We ran r²SCAN+D3(BJ) on Al2GaAs3 in R3 and found that its E_form is -0.5 eV per atom. When BaCdBiBr in R-3m is calculated with MS0, the E_form is -1.2 eV per atom.